crystal; case; theory; remark; result
vacuum-separated HfO₂ (001) slab containing 3 cation planes and constructed from the non-centrosymmetric orthorhombic structure (space group Pca2_1); polar c axis, 1 O²⁻ moved from the negative face to the positive face per 1×2 surface supercell of 52 Å²; HSE06 on r²SCAN+rVV10 geometries; "this method missed its lab check; it may have no barrier to the lower form; only metastable; the k-mesh can miss a band edge"; "ionisation energy (from the bulk band edge, polarization's positive face) 9.46 eV; ionisation energy (from the bulk band edge, polarization's negative face) 8.62 eV"
vacuum-separated ZrO₂ (111) slab containing 10 cation planes and constructed from the non-centrosymmetric orthorhombic structure (space group Pca2_1); polar axis [001], coverage of 4 H₂O per 46 Å² on each face, with 1 H⁺ per 46 Å² shifted from the positive face to the negative face; one-shot HSE06 on r²SCAN+rVV10 orbitals and geometries; "not checked against measurements; some molecules are loosely bound and turn easily; sensitive to the arrangement of H; the k-mesh can miss a band edge"; "ionisation energy (polarization's positive face) 7.06 eV; ionisation energy (polarization's negative face) 6.01 eV; electron affinity (polarization's positive face) 1.56 eV; electron affinity (polarization's negative face) 0.51 eV; calculated band gap (counting any surface states) 5.50 eV"
unsupported (-101) nanosheet comprising 8 cationic layers of m-Hf₀.₅Zr₀.₅O₂ (P21/c); alternating planes of hafnium and zirconium, uptake of 4 H₂O per 35 Å² cell on each face; one-shot HSE06 on r²SCAN+rVV10 orbitals and geometries; "not checked against measurements; some molecules are loosely bound and turn easily; sensitive to the arrangement of H; the k-mesh can miss a band edge"; "ionisation energy (mean of both faces) 7.70 eV; electron affinity (mean of both faces) 2.16 eV; calculated band gap (counting any surface states) 5.54 eV"
unsupported (112) thin film of I41/amd anatase TiO₂ with a thickness of 6 metal-atom layers; zero adsorbate coverage; r²SCAN+rVV10; "not checked against measurements; the k-mesh can miss a band edge"; "ionisation energy (mean of both faces) 8.18 eV; electron affinity (mean of both faces) 5.47 eV; calculated band gap (counting any surface states) 2.71 eV"